Simulation summary

reaction MoCl4(g) + Si2H6(g) → Mo(s) + 2 SiCl2(g) + 3 H2(g) / ωB97M(2) with measured sublimation enthalpies (remark: the same calculation in ωB97M-V missed its lab check) / ΔH_298K for the reaction -0.62 eV
reaction Ru(cymene)(tmm)(g) + 7 N2H4(g) → Ru(s) + 14 HCN(g) + 17 H2(g), cymene: p-cymene, tmm: trimethylenemethane / CCSD(T) with measured sublimation enthalpies / ΔH_298K for the reaction 10.38 eV